Calculated properties

According to rev-vdW-DF2//r2SCAN+rVV10, the removal of one surface atom as GeBr(g) on Ge(111), with one H on each top Ge atom, after replacing 4.8 H per nm² by Br (1.25 nm² cell) (remark: not checked against measurements; an upper bound) has an E_removal (easiest site found, any ligands from the surface) of 3.98 eV. According to RPBE//r2SCAN+rVV10, the removal of one surface atom as SiCl4(g) on clean (2×2) adatom-reconstructed Si(111) surface, with rest atoms, after uptake of 3.9 Cl atoms/nm² (surface area of 1.53 nm² per cell) (remark: not checked against measurements; an upper bound) has an E_removal (easiest site found, any ligands from the surface) of 4.18 eV. According to r2SCAN+rVV10, the removal of one surface atom as AuCl2(g) on initially unpassivated gold (111) surface with chlorine adsorbed to an areal density of 20.6 atoms/nm² (surface area of 0.87 nm² per cell) (remark: not checked against measurements; a lower structure may exist; a rebuilt layer, which a real surface needn't reach; an upper bound) has an E_removal (easiest site found, any ligands from the surface) of 2.04 eV. According to rev-vdW-DF2//r2SCAN+rVV10, the removal of one surface atom as H2O(g) on rearranged form of fluorinated hexagonal La2O3(0001), with F, after adsorbing 1.7 HF per nm² (surface area of 1.20 nm² per cell) (remark: not checked against measurements; a rebuilt layer, which a real surface needn't reach; an upper bound) has an E_removal (easiest site found, any ligands from the surface) of 1.25 eV. At the rev-vdW-DF2//r2SCAN+rVV10 level, the removal of one surface atom as H2O(g) on initially bare amorphous HfO2, after adsorbing 10.0 HCl per nm² (1.20 nm² cell) (remark: not checked against measurements; a rebuilt layer, which a real surface needn't reach; an upper bound; one patch of a glass that a learned potential made) shows an E_removal (easiest site found, any ligands from the surface) of 1.05 eV. According to rev-vdW-DF2//r2SCAN+rVV10, the removal of one surface atom as IrO2(g) on initially unpassivated iridium (100) surface with oxygen adsorbed to an areal density of 6.8 atoms/nm² (surface area of 1.18 nm² per cell) (remark: not checked against measurements; an upper bound) has an E_removal (easiest site found, any ligands from the surface) of 6.37 eV. At the rev-vdW-DF2//r2SCAN+rVV10 level, the removal of one surface atom as SiBr(g) on initially bare 4H-SiC(11-20), after adsorbing 7.5 Br per nm² (1.07 nm² cell) (remark: not checked against measurements; an upper bound) shows an E_removal (easiest site found, any ligands from the surface) of 3.06 eV. According to RPBE//r2SCAN+rVV10, the removal of one surface atom as Rh(g) on initially unpassivated rhodium (100) surface with iodine adsorbed to an areal density of 0.9 atoms/nm² (surface area of 1.15 nm² per cell) (remark: not checked against measurements; an upper bound) has an E_removal (easiest site found, any ligands from the surface) of 5.48 eV.